DFT results

GaBPSb [R3m] by DFT (r2SCAN) => volume 19 Å³ per atom
ordered Zr₀.₅Ti₀.₅Ge [Pmmn] by DFT-PBEsol => energy of formation -0.6 eV per atom
Cu₂NiTi₃S₈ [R3̄m], ε_biax = +0.8% in the (0001) plane by DFT (LDA) => net moment 0.0 μB per atom
ZrSn₂PtSe₈ [C2/m], shear strain of +1.5% between the [001] and [010] directions by PBE0 => calculated band gap 1.4 eV